Simulation summary

At the r²SCAN+rVV10 level, 1T-Sc2CCl2 shows a mean in-plane effective mass of electrons m_e* of 0.44 m_0.